Compound  Space group  Case  Theory  Remark  Result
elementary step HI* + F* ⟶ HF* + I* on F-precovered Mo(110) at 10.7 F per nm²  -  1.12 nm² surface supercell  rev-vdW-DF2  this method missed its lab check on clean surfaces' barriers; the layer has a lower arrangement that the search missed  change in transition-state energy from the clean surface, with both energies relative to the gas 0.72 eV
bare p(2x2) Ge(100) slab with buckled Ge–Ge dimers  -  band of the C-H stretch of CH3 bonded to N (the higher in wavenumber of 2 such; one mode per cell) at the reacting site after the step Hf(NEtMe)4 → Hf(NEtMe)3* + NEtMe*, 1.3 nm² supercell  PBEsol  another conformer than in r2SCAN+rVV10; the product may have lower forms  average length of the stretching bonds 1.115 Å
HfO2(-111) (monoclinic, hydroxylated, terminal OH 2.3/nm², bridging OH 2.3/nm²)  -  band of the antisymmetric Mo-F stretch of F bonded to Mo (mixed with the Mo-O stretch of OH bonded to Hf and Mo; one mode per cell) at the reacting site after the step O-MoF5* + H2O → O-MoF4(OH)* + HF (earlier: MoF6 binds at O-H and loses F as HF), 1.3 nm² supercell  PBEsol  not checked against measurements; other bonds also changed, which the equation doesn't show; the product may have lower forms; rough, from few k-points  sum of the two in-plane components of the infrared intensity per cell 260 km/mol
bond cleavage in SiH2I2* forming SiH2I* + I* on Si-terminated tetragonal WSi2(112) after preadsorption of 5.6 I atoms nm⁻²  -  1.24 nm² surface supercell  RPBE//rev-vdW-DF2  the surface itself rearranges; the layer has a lower arrangement that the search missed; the layer rearranges into a higher form than its reference, and a lower one may exist; may include a further rebuilding of the surface; the reactant is unbound in this method, so this means little  forward activation barrier from the adsorbed reactant 3.01 eV
Mo_6 cluster on the clean m-ZrO2(-111) surface  -  most stable structure located, not reacted with the substrate  r2SCAN+rVV10  this method missed its lab check; rests on an intact structure that is metastable against reacting with the surface  binding energy per atom relative to isolated adatoms (positive = bound) 2.43 eV; detachment energy of one atom to an isolated adatom 3.07 eV
amorphous-phase InGaZnO4  -  In atom (bonded to 5 O; 3.81 Å from the defect) at an O vacancy with one H 2.6 Å away (charge -1; as H on metal; the missing O was bonded to 1 In, 1 Ga and 1 Zn; the metals nearest to the vacant site are In at 1.5 Å, Ga at 1.6 Å, Ga at 2.6 Å, Ga at 3.5 Å and Ga at 3.6 Å)  HSE06 on r2SCAN geometries  such values missed their lab check, which had only other elements; a learned potential made the glass; the structure isn't a minimum in HSE06; metals trap two of the electrons, and in HSE06 such forms are almost never as stable as charge +1  ¹¹⁵In nuclear quadrupole coupling constant (C_Q) 288 MHz
HfC (hafnium monocarbide)  #225  diffusion of interstitial Ru  optB86b-vdW on r2SCAN geometries  not checked against measurements  migration barrier in all three dimensions 0.79 eV; formation energy of the highest transition state for Ru migration, referenced to bulk Ru 9.50 eV
NbAl3 (niobium trialuminide)  #139  vacancy-assisted Zr migration, replacing aluminum, with an aluminum-site vacancy as its partner  r2SCAN  not checked against measurements; activation energies built on it missed their lab check  migration barrier within the (001) plane 1.47 eV; upper bound on the barrier to 3D long-range migration, E_m 1.94 eV; E_saddle,max (solute hops) − E_min (solute–vacancy pair) 1.47 eV
zinc-blende cadmium telluride  -  substitutional Si impurity at the Cd site  HSE06  a charge may not be stable  ZPL position for hole capture by a center of charge +1 1.00 eV; structural relaxation energy after a defect of charge +1 captures a hole 0.46 eV; mean energy of the phonons coupled to hole capture by a centre of charge +1 15 meV; lower limit on the Huang–Rhys factor for hole capture by a center of charge +1 31.1; classical NMP hole-capture barrier (initial charge state +1) 0.16 eV; vertical emission energy for radiative hole capture by the +1 state 0.54 eV
β phase of the clean AlAs(001)-c(4×4) surface  -  reaction H2(g) → H* + H* (dissociative adsorption) at the two atoms of one dimer (bare As and bare As), mid-block dimer, 1.28 nm² periodic cell  transition-state theory on rev-vdW-DF2//r2SCAN+rVV10  r2SCAN+rVV10 missed its lab check on barriers  log₁₀ of the rate of crossing the barrier from the gas, per free site, in s⁻¹, at p = 1 Torr and T = 400 °C -11.0; log₁₀ of the rate of crossing the barrier from the gas, per free site, in s⁻¹, at p = 1 Torr and T = 550 °C -8.2; log₁₀ of the rate of crossing the barrier from the gas, per free site, in s⁻¹, at p = 1 Torr and T = 700 °C -6.3
amorphous SiO2 (1.4 free OH nm⁻²)  -  one impact of a neutral 50 eV Ar atom, impact at θ_i = 30°, aimed 1.65 Å off O lying 0.6 Å below the top and 1.90 Å off Si lying 1.2 Å below the top, slab held at 0 K, depths counted downward from the highest host atom, negative above it  r2SCAN molecular dynamics  one trajectory, not a mean; a learned potential made the glass  projectile depth position (t = 348.5 fs) -0.35 Å
a Si vacancy near the interface of SiO2 on Si0.75Ge0.25(110) strained to Si  -  0.8 Å into the Si0.75Ge0.25 from interface 2, at a site bonded to 1 O + 3 Si  HISS  one site in one model; one charge is only metastable; includes a wider rearrangement of the stack; not converged with the cell's size; the same calculation in HSE06 missed its lab check  thermodynamic charge-state transition energy (-1/-2) from the valence band top of Si0.75Ge0.25 1.87 eV
a single Al adatom at a close-packed step of Ta(110)  -  -  PBEsol  the same calculation in r2SCAN+rVV10 missed its lab check on barriers  upper-terrace diffusion barrier (hopping) 0.361 eV; ledge diffusion barrier, hopping at the foot of the step 0.383 eV; descent saddle-point energy for the hop mechanism, relative to the upper-edge adsorption site 0.912 eV; Ehrlich–Schwoebel barrier for hopping (step-descent saddle energy minus terrace saddle energy) 0.526 eV; step-descent barrier by exchange, from the upper step edge 0.544 eV; ES barrier for descent by exchange, E_saddle(step) − E_saddle(terrace) 0.158 eV
the reaction Al(N(CH3)2)3* → Al(N(CH3)2)2* + N(CH3)2* on Al/Ni-terminated NiAl(110) precovered with 3.7 PF3 per nm²  -  1.64 nm² cell  RPBE//rev-vdW-DF2  -  transition-state energy referenced to the vapour-phase reactant 2.96 eV; change in transition-state energy from the clean surface, with both energies relative to the gas 3.07 eV
vitreous GeSe2  -  reaction Se-Se + HCl → Se-Cl + H-Se of one molecule with one Se-Se bond, at one 2.44 Å bond picked as typical, with the attacked Se bonded to 1 Ge and 1 Se, and the leaving Se to 1 Ge and 1 Se at an angle of 93° to the bond  rev-vdW-DF2 on r2SCAN+rVV10 geometries  the same calculation in r2SCAN+rVV10 missed its lab check on reaction energies; a learned potential made the glass  reaction energy relative to the gas-phase molecule and the pristine glass (negative = exothermic) 0.68 eV
SiC (silicon carbide)  #186  decohesion between adjacent (10-14) planes, Si/C-terminated surface pair of 4H, formed by parting adjacent atomic layers originally 0.16 Å apart  r2SCAN+rVV10 on r2SCAN geometries  not checked against measurements; may depend on the slab's thickness  relaxed cleavage energy (sum over both faces, 1×1 cell) 7.20 J m-2; unrelaxed work of separation (both surfaces combined) 9.92 J m-2
Ir(111) slab with a p(2×2) array of O adatoms in threefold fcc positions (¼ monolayer)  -  Co atom (bonded to H, 5 C and Co) of intact adsorbed dicobalt hexacarbonyl tert-butylacetylene, adsorbate coverage of 0.98 per nm²  PBEsol ΔSCF on r2SCAN+rVV10 geometries  not checked against measurements; at best metastable, as a reacted form is lower; less sure for a transition metal in a compound  core-level Co 2p3/2 binding-energy shift (relative to Co bonded to 5 C and Co in gaseous CCTBA, after adding the adsorbate-free surface's work function) -1.26 eV
interstitial O2 molecule in 3:2:1 amorphous In-Ga-Zn oxide (ratio In:Ga:Zn)  -  mean over sites beside voids  HSE06 + transition-state theory with r2SCAN prefactors  a learned potential made the glass; not checked against measurements; it may sooner change its charge at most sites; a lower hop is often missed; one hop doesn't show how mobile it is  lg of the lowest-barrier O2 hop rate in s⁻¹ at 100 °C and charge 0 -14.0; lg of the lowest-barrier O2 hop rate in s⁻¹ at 250 °C and charge 0 -6.5; lg of the lowest-barrier O2 hop rate in s⁻¹ at 400 °C and charge 0 -2.4
the reaction TaF5* → TaF4* + F* on Si-terminated TaSi2(10-12) precovered with 6.5 I per nm²  -  1.53 nm² cell  harmonic transition-state theory on RPBE//rev-vdW-DF2  the surface itself rearranges; an adsorbed state may be short-lived; the search may have missed a lower arrangement of the layer; may be too fast, as any rise to the separated fragments isn't counted; the reactant is unbound in this method, so this means little  log10 of the forward rate coefficient in s⁻¹ at 200 °C -8.8; log10 of the forward rate coefficient in s⁻¹ at 300 °C -5.2; log10 of the forward rate coefficient in s⁻¹ at 400 °C -2.7
β-Si3N4(0001) with OH and NH coverages of 6.0 and 6.0 nm⁻²  -  etch step (*N)Si(OH)3 + H2O(g) → *NH + Si(OH)4(g) (H2O breaking the last Si-N back bond; once the site has reacted with 2 H2O), 1.50 nm² supercell  r2SCAN+rVV10  the reference surface relaxed to a lower form; the surface is metastable, as it has a lower form  change in zero-point energy from the adsorbed reactant to the transition state -0.08 eV; zero-point vibrational energy (ZPVE) contribution to the transition state energy relative to isolated reactants 0.03 eV; ZPE correction to the reactant adsorption energy 0.11 eV; change in zero-point energy from isolated reactants to isolated products 0.02 eV
an O vacancy with added NH near the interface of amorphous SiO2 on amorphous InGaZnO4 (model 2)  -  1.3 Å into the amorphous InGaZnO4 from interface 2  HSE06  one site in one model; one charge is only metastable; the glass itself may hold the carrier; the passivant doesn't stay bonded at the defect; the defect moves or rebonds away from this site; includes a wider rearrangement of the stack; an unsure charge correction; this method missed its lab check  Fermi level above the amorphous InGaZnO4 VBM at which charge states +5 and +4 have equal formation energy 3.03 eV
amorphous Ga-Zn oxide (Ga:Zn = 2:1)  -  O atom (neighbours Ga at 1.91 Å (which has 3 O), Zn at 1.94 Å (4 O), Zn at 2.11 Å (4 O), Zn at 2.13 Å (4 O); 2.37 Å from the defect) at an O vacancy (charge 0; the missing O was bonded to 2 Ga and 1 Zn; nearest metals Ga at 1.4 Å, Ga at 1.5 Å, Zn at 2.1 Å, Zn at 3.1 Å and Ga at 3.1 Å), 1 eV broadening, energy scale calibrated to ZnO's measured peak  LAK with a full core hole on r2SCAN geometries  such values missed their lab check; a learned potential made the glass  O K-edge absorption onset at a cross section of 0.25 Mb 531.91 eV; center of gravity of the O K-edge absorption from 528 to 548 eV 538.62 eV; oxygen K-edge absorption peak energy (1st of 2 peaks) 535.6 eV; energy of the 2nd of 2 peaks in the O K-edge XANES 545.7 eV
hydroxylated (111)-oriented slab of bixbyite In2O3 with 3.4 bridged OH groups per nm²  -  Cl atom (in AlCl2; bonded to Al; accepting an H bond from O) of the adsorbed product of the step O-H* + AlCl3 → O-AlCl2* + HCl, adsorbate coverage of 0.56 per nm²  PBEsol ΔSCF on r2SCAN+rVV10 geometries  not checked against measurements; the product may have lower forms  E_B(Cl 2p3/2) − E_B(Cl 2p3/2, Cl bonded to Al in AlCl3 gas) -2.78 eV
ZrSiO4  I41/amd  P on Si's site, charge 0, spin 1/2, about Cs symmetry, nucleus: P with 4 O at 1.52 to 1.55 Å, part of the defect, 3.69 Å from the atom with the most spin  PBEsol on HSE06 geometries  this charge is never the stable one; not a gapped ground state in this method; the isotropic part lacks core polarization; in a test radical the isotropic part was over 25% off the all-electron value  ³¹P Fermi contact hyperfine constant 5.00 MHz; ³¹P anisotropic hyperfine coupling constant b (A∥ = a + 2b) 4.15 MHz
W2C  P-31m  Ge migration by the vacancy mechanism, on W's site, paired with a vacancy of W  RPBE on r2SCAN geometries  the same calculation in r2SCAN missed its lab check  diffusion activation energy at constant vacancy concentration 1.79 eV
the first intermediate in the aqueous cleavage of the Sn-O bond of Sn(OH)3-OSn(OH)3 (a cluster model of SnO2) by HF2⁻  -  no further explicit waters, etchant at 1 mol/L, a path on which the metal first binds the new group; at this point: with the bond whole and a new group other than water on the metal  ωB97M-V/SMD//B3LYP-D4  -  WBI of the Sn–O bond to the leaving group 0.63; IAO atomic charge at the Sn centre 2.02 e; charge of the departing O atom in the intrinsic atomic orbital basis -1.04 e; WBI(Sn–F, new bond) 0.45
silicon-doped wurtzite ZnO (4.17% of the cation sites) with 4.17% compensating cation vacancies  -  zero stress, single Zn44Si2O48 SQS, homogeneous polarization switching via the nonpolar h-BN-like phase  r2SCAN  the same calculation in r2SCAN+rVV10 missed its lab check; real films switch at far lower fields  intrinsic coercive field for forward switching, from the steepest slope of the energy path 19.9 MV/cm; E_c,int from the path's maximum slope, backward direction 19.9 MV/cm
Ru(0001) fully covered with fcc-site H  -  C atom (in a molecule with no bond to the surface; bonded to 3 H and O; 7.3 Å above the adsorbate-free surface's top heavy atom) of intact adsorbed Hf(OMe)4, adsorbate coverage of 0.99 per nm²  r2SCAN ΔSCF on r2SCAN+rVV10 geometries  not checked against measurements  initial-state part of the C 1s shift (relative to C bonded to 3 H and O in gaseous Hf(OMe)4, after adding the adsorbate-free surface's work function) 1.00 eV
amorphous oxide with a metal composition of In:Ga:Zn = 2:1:3  -  Zn atom (bonded to 4 O; 3.98 Å from the defect) at interstitial H (charge -1; as a hydroxyl; nearest metals Zn at 2.4 Å, Zn at 2.5 Å, Ga at 2.5 Å, In at 2.8 Å and Ga at 3.0 Å)  r2SCAN  such values missed their lab check; a learned potential made the glass; metals trap two of the electrons, and in HSE06 such forms are almost never as stable as charge +1; includes a lasting rearrangement of the glass  zinc-67 quadrupolar coupling C_Q 29.8 MHz; EFG tensor asymmetry 0.74
amorphous In-Zn-O with In:Zn = 2:1  -  O atom (neighbours Zn at 2.06 Å (which has 4 O), In at 2.12 Å (5 O), In at 2.16 Å (5 O), In at 2.52 Å (6 O); 1.9 Å from the defect) at an O vacancy (charge +2; the missing O was bonded to 3 In; nearest metals In at 1.9 Å, In at 2.2 Å, In at 2.5 Å, In at 3.0 Å and In at 3.2 Å)  r2SCAN  not checked against measurements; a learned potential made the glass; without the cell's charged background, about 0.2 eV higher per unit of positive charge; with the core hole its sign may differ  initial-state O 1s binding energy relative to the average for oxygen in the defect-free film 0.20 eV; O 1s binding energy shift in the initial-state approximation, relative to the same atom without the defect 0.34 eV
GaN(10-10) passivated by one OH on each outermost Ga and one H on each outermost N, after replacing 2.0 OH per nm² by Cl  -  surface unit cell of 0.99 nm²  rev-vdW-DF2//r2SCAN+rVV10  -  modification-induced vacuum level shift, measured against the potential deep inside the slab 0.49 eV
pristine α-Al2O3(1-102)  -  ordered monolayer of the phosphonic acid C4H11O3P (R-PO(OH)2 → RPO3H* + H*, R = butyl, H* on a surface anion)  r2SCAN+rVV10 on rev-vdW-DF2 geometries  this kind of calculation missed its lab check; at one density or more, protons moved, so the layer isn't quite the equation's product  energetically most favourable coverage on a per-molecule basis, of 2.74 and 4.11 2.74 molecules/nm²